Calculated properties

SrLaAuTe3 [Pnma]
functional: r2SCAN+rVV10
5d orbital population per La atom (occupied states): 1.9
4f orbital population per La atom (occupied states): 0.2
occupied La 4f band center relative to the valence band maximum: -1.43 eV
5d orbital population per Au atom (occupied states): 9.7
occupied Au 5d band center relative to the valence band maximum: -4.31 eV
5s orbital population per Te atom (occupied states): 1.8

Cd<sub>3</sub>PI<sub>2</sub>Cl [Pm]
functional: r2SCAN+rVV10 shifted to the HSE06 gap
refractive index n (λ → ∞): 2.21
optical permittivity ε<sub>opt</sub>: 4.88
RI at 589 nm: 2.39
optical anisotropy Δn in the long-wavelength limit: 0.031
birefringence at a wavelength of 589 nm: 0.074
lowest photon energy with direct absorption coefficient α<sub>dir</sub> ≥ 1 μm⁻¹: 2.29 eV

DyUSe<sub>4</sub> [C2/m]
functional: r2SCAN+rVV10
mean atomic volume: 29.8 A^3/atom

YNi<sub>2</sub>In<sub>2</sub> [P4/nmm]
functional: r2SCAN
average volume of yttrium atoms by Bader partitioning: 17.1 Å^3
average volume of nickel atoms by Bader partitioning: 17.8 Å^3
average volume of indium atoms by Bader partitioning: 21.9 Å^3